Simulation summary

[r²SCAN+rVV10] β-Si3N4(0001) with NH2 and NH coverages of 6.0 and 6.0 nm⁻², band of the bend of NH bonded to two Si (one mode per cell) at the reacting site after the step N-H* + Hf(OMe)4 → N-Hf(OMe)3* + MeOH, cell area 1.5 nm² (remark: not checked against measurements; the product may have lower forms): IIR per cell (E ⊥ surface) = 12 km/mol
[rev-vdW-DF2] α-cristobalite SiO2(101) with a single-silanol density of 4.9 nm⁻², band of the torsion of OH bonded to Si (mixed with the bend of OH bonded to Hf; one mode per cell) at the reacting site after the step Hf-O-H* + SiH3(NiPr2) → Hf-O-SiH3* + HNiPr2 (earlier: HfCl4 binds at O-H and loses Cl as HCl, then H2O replaces the grafted group's Cl with OH, releasing HCl (three times)), cell area 1.6 nm² (remark: not checked against measurements; the product may have lower forms): IIR per cell (E ⊥ surface) = 3.9 km/mol
[DD-RSH-CAM] 2H-MoS2 in P63/mmc, interstitial N (remark: a lower state may be missing; this method missed its lab check): (0/-) acceptor level above the valence band = 0.68 eV, (0/-) acceptor level below the conduction band = 0.79 eV
[DFT (LDA)] Lu-substituted m-phase ZrO2 (P21/c) with a Lu cation fraction of 6.25% and a compensating O-vacancy fraction of 1.56%, in-plane cell vectors of the polar phase's (001) plane scaled by +2% biaxial strain, own orientation of lowest energy, one special quasi-random Zr30Lu2O63 cell (remark: not checked against measurements): mean static relative permittivity at constant strain = 18.9, static permittivity normal to the film at fixed strain, with its long axis in the film's plane and its twofold axis in the film's plane = 21.3, ⟨ε∞⟩ = 5.19, smallest principal static relative permittivity, strain-clamped = 16.1, middle principal static relative permittivity at fixed strain = 19.3, largest principal low-frequency dielectric constant, clamped (fixed strain) = 21.3
[r²SCAN+rVV10] ferroelectric Pca2_1 Hf0.5Zr0.5O2(001) film sandwiched between Ti-terminated TiN(111) electrodes under short-circuit conditions, 8 cation planes thick, ordered alloy, rock-salt TiN strained to fit the film, abrupt single-domain model, polarization counted from cubic fluorite, polarized from bottom to top, with one O vacancy between cation planes 1 and 2 from the bottom, on a site that is fourfold in the bulk, one per 79 Å², neutral cell, planes counted from the interface that the polarization points away from (remark: not checked against measurements; the film became distorted at an interface): band shift due to the defect at cation plane 7, relative to EF = -0.01 eV, band shift due to the defect at cation plane 8, relative to EF = 0.00 eV
[HSE06 on r²SCAN geometries] glassy InGaZnO4, O atom (bonded to 2 In and 1 Zn; 3.71 Å from the defect) at an O vacancy (charge 0; the missing O was bonded to 2 In and 1 Zn; nearest metals In at 1.7 Å, In at 2.0 Å, Zn at 2.6 Å, Ga at 3.4 Å and Ga at 3.7 Å) (remark: such values missed their lab check; a learned potential made the glass): ¹⁷O quadrupolar coupling constant C_Q = 5.25 MHz
[DFT-PBEsol] Al in Fm-3m, in tension along [111], other stresses relaxed: tensile Cauchy stress σ at a strain of 1% = 0.94 GPa, tensile Cauchy stress σ at a strain of 2.5% = 2.26 GPa, tensile Cauchy stress σ at a strain of 5% = 4.21 GPa, tensile Cauchy stress σ at a strain of 7.5% = 5.89 GPa, tensile Cauchy stress σ at a strain of 10% = 7.33 GPa, tensile Cauchy stress σ at a strain of 12.5% = 8.53 GPa
[RPBE + transition-state theory with r²SCAN vibrations] zirconium monosilicide in Cmcm, orthorhombic, Zr excess of 0.2 at.% (remark: the same calculation in r2SCAN missed its lab check on diffusion in compounds; a lower path may exist): -d ln D/d(1/kBT) at 300 °C, D being the net-transport (not tracer) diffusivity of Zr along b = 4.13 eV, log₁₀ of the b-axis Zr diffusivity for net mass transport (not the tracer diffusivity) in cm²/s at 100 °C = -58.6, log₁₀ of the b-axis Zr diffusivity for net mass transport (not the tracer diffusivity) in cm²/s at 300 °C = -39.0, log₁₀ of the b-axis Zr diffusivity for net mass transport (not the tracer diffusivity) in cm²/s at 400 °C = -33.7
[CCSD(T)//PBE0-D3(BJ)] the gas-phase reaction SnMe3(CH2Ph) → SnMe3 + CH2Ph: bond strength as the dissociation enthalpy at T = 298 K = 250.7 kJ/mol
[LAK ΔSCF on r²SCAN geometries] amorphous In-Zn oxide (In:Zn = 1:5), Zn atom (neighbours O at 1.94, 1.95, 1.96 and 2.09 Å; nearest metal Zn at 2.91 Å; 2.46 Å from the defect) at interstitial H (charge +1; as a hydroxyl; nearest metals Zn at 2.4 Å, Zn at 2.5 Å, Zn at 2.5 Å, Zn at 2.6 Å and Zn at 2.7 Å) (remark: not checked against measurements; a learned potential made the glass; includes a lasting rearrangement of the glass; without the cell's charged background, about 0.2 eV higher per unit of positive charge): Zn 2p core-level binding energy shift relative to the Zn average in the defect-free film = 0.13 eV
[r²SCAN+rVV10] cation-codoped polar orthorhombic HfO2 containing Lu (3.12% of cation sites) and Nb (3.12% of cation sites), no applied stress, one SQS realization with cell contents Hf30LuNbO64: mean qB(Lu) = 2.22 e, mean qB(Hf) = 2.73 e, mean qB(Nb) = 2.88 e, mean qB(O) = -1.36 e
[PBEsol on r²SCAN+rVV10 geometries] a free-standing (001) film of 10 cation layers cut from α-PbO2-type (Pbcn) GeO2, indexed on a 4.3 × 5.3 × 4.8 Å cell, bare (remark: not checked against measurements): specific surface energy (mean of both faces) = 1.41 J m⁻², relative energy E_rel (bulk P42/mnm rutile = 0) = 299.8 meV per cation, relative energy of the corresponding bulk phase (bulk rutile, P42/mnm, taken as zero) = 98.0 meV per cation, size of the vacuum-level shift from one face to the other = 0.00 eV
[PBE0-D3(BJ)] gas-phase reaction Ir(C5Me5)(CO)2 + H2 → IrH(CO)2 + C5Me5H: magnitude of the imaginary frequency at the transition state = 1021 cm-1, internuclear distance of the partially broken H-H bond in the activated complex = 1.124 Å, internuclear distance of the partially broken Ir-C bond in the activated complex = 2.822 Å, length of the incipient C-H bond at the first-order saddle point = 1.522 Å, length of the incipient Ir-H bond at the first-order saddle point = 1.683 Å
[r²SCAN on r²SCAN+rVV10 geometries] bare Si(100) p(2×2) surface with tilted dimers, surface Si atom (bonded to 3 Si, and to C of the adsorbate; 0.4 Å below the adsorbate-free surface's top heavy atom; one of 2 alike) beside intact adsorbed CF2, surface coverage 0.85 nm⁻²: Q_Bader of Si (ground state) = 0.33 e, QTAIM charge of Si in the presence of the core hole, including the hole's charge = -0.72 e, CLS_max − CLS_min for Si 2p3/2 over like atoms (initial state) = 0.18 eV
[r²SCAN+rVV10] clean Cu(111) surface, inhibitor layer of 3-hexyne (bound by hexyne → C6H9* + ½ H2), inhibitor coverage 0.7 nm⁻² (molecules), 1.48 nm² cell: van der Waals surface coverage = 0.24, largest opening diameter = 8.2 Å, mean thickness of the molecular layer, from the surface to each molecule's top atom = 4.3 Å
[LAK on r²SCAN geometries] amorphous In-Zn oxide (In:Zn = 2:1), O atom (bonded to 1 In and 3 Zn; 3.73 Å from the defect) at interstitial H (charge -1; as a hydroxyl; nearest metals Zn at 2.3 Å, Zn at 2.5 Å, In at 2.7 Å, In at 2.9 Å and In at 2.9 Å) (remark: such values missed their lab check; a learned potential made the glass; it may ionize in a larger cell; metals trap two of the electrons, and in HSE06 such forms are almost never as stable as charge +1; includes a lasting rearrangement of the glass): ¹⁷O quadrupolar coupling constant C_Q = -1.23 MHz